Calculated properties

According to DFT-r2SCAN, rhombohedral TaLaBa2O6 (space group R-3) (+1.2% (10-10) biaxial strain) has a lowest optical phonon at the zone centre (negative if imaginary) of 59.80 cm⁻¹. According to PET-OMat-S (machine-learned potential), Fe5Ni (space group P4/mmm) (remark: not the ground state) has a lowest optical phonon at the zone centre (negative if imaginary) of 72.47 cm⁻¹. According to GFN1-xTB (tight binding), trigonal Ga5InAs6 (space group P31m) (uniaxial strain ε = +1.5% along [11-20]) has a lowest optical phonon at the zone centre (negative if imaginary) of 40.79 cm⁻¹. According to optPBE-vdW, trigonal ordered Mg0.5Cd0.5S0.5Te0.5 (space group P3m1) (+1% uniaxial deformation along [0001], cell otherwise fixed) has a lowest optical phonon at the zone centre (negative if imaginary) of 40.18 cm⁻¹. At the DFT-PBEsol level, Na3Ba2CaP2As (space group Amm2) (on the lattice of Na3Ba2CaP2Sb) shows a lowest optical phonon at the zone centre (negative if imaginary) of 61.84 cm⁻¹. According to DFT-r2SCAN, AuNi3 (space group Pm-3m) (on the lattice of AuCu3) has a lowest optical phonon at the zone centre (negative if imaginary) of 100.7 cm⁻¹. At the DFT-r2SCAN level, tetragonal MgRbSb (space group P4/nmm) (at 0.5 gigapascals) shows a lowest optical phonon at the zone centre (negative if imaginary) of 64.76 cm⁻¹, a mean electronic relative permittivity of 6.523 and a long-wavelength refractive index (mean over directions) of 2.554. According to DFT-HSE06, AlPd3 (space group Pm-3m) has a lowest optical phonon at the zone centre (negative if imaginary) of 119.1 cm⁻¹. According to HSEsol, antiperovskite AlTi3C (uniaxial strain ε = +1.5% along [110]) has a lowest optical phonon at the zone centre (negative if imaginary) of 217.0 cm⁻¹. At the DFT-PBEsol level, MgBiS2I (space group C2/m) shows a lowest optical phonon at the zone centre (negative if imaginary) of 35.02 cm⁻¹. At the r2SCAN+D3(BJ) level, orthorhombic C2N2 (space group Pbca) shows a lowest optical phonon at the zone centre (negative if imaginary) of 47.78 cm⁻¹. At the MACE-MPA-0 (machine-learned potential) level, monoclinic HgAg2SiSTe3 (space group Cm) shows a lowest optical phonon at the zone centre (negative if imaginary) of 24.37 cm⁻¹. At the DFT (LDA) level, tetragonal CuZr2Hf (space group P4/mmm) (-0.8% (001) biaxial strain) shows a lowest optical phonon at the zone centre (negative if imaginary) of 92.09 cm⁻¹. At the BEEF-vdW level, rhombohedral Ga5N2As2Sb (space group R3m) (+2% (0001) biaxial strain) (remark: doubtful: differences from other cells or methods may come from unequal k-meshes, smearings or other settings) shows a lowest optical phonon at the zone centre (negative if imaginary) of 39.31 cm⁻¹. According to DFT-PBEsol, monoclinic PbSn2Ca3Se6 (space group C2/m) has a lowest optical phonon at the zone centre (negative if imaginary) of 45.80 cm⁻¹. According to DFT-HSE06, rhombohedral PbCsBr3 (space group R-3c) ((0001)-plane biaxial strain: +3%, cell clamped out of plane) has a lowest optical phonon at the zone centre (negative if imaginary) of -26.30 cm⁻¹. According to rVV10+SOC, orthorhombic ordered Ga0.75Al0.25P0.5Sb0.5 (space group Cmm2) (uniaxial strain ε = +3% along [001]) has a lowest optical phonon at the zone centre (negative if imaginary) of 63.99 cm⁻¹. According to DFT-PBEsol, VCo3Si4 (space group R3) has a lowest optical phonon at the zone centre (negative if imaginary) of 149.5 cm⁻¹. According to PET-OMat-S (machine-learned potential), L10 CuAu (space group P4/mmm) (uniaxial strain ε = +1% along [110]) has a lowest optical phonon at the zone centre (negative if imaginary) of 148.0 cm⁻¹. According to DFT-PBEsol, Li4RaSb2 (space group R-3m) (-0.5% biaxial strain in the (0001) plane) has a lowest optical phonon at the zone centre (negative if imaginary) of 59.51 cm⁻¹. According to DFT-HSE06, rhombohedral Ag3Rb2FrP2 (space group R-3m) has a lowest optical phonon at the zone centre (negative if imaginary) of 38.11 cm⁻¹. According to MACE-MPA-0 (machine-learned potential), tetragonal In2MnSc3 (space group P4/mmm) has a lowest optical phonon at the zone centre (negative if imaginary) of 68.55 cm⁻¹. At the DFT-HSE06 level, tetragonal SnTaTi2 (space group P4/mmm) shows a lowest optical phonon at the zone centre (negative if imaginary) of 127.8 cm⁻¹. At the DFT-r2SCAN level, orthorhombic InAlRaTe4 (space group I222) (+2.4% uniaxial deformation along [100], cell otherwise fixed) shows a lowest optical phonon at the zone centre (negative if imaginary) of 26.53 cm⁻¹.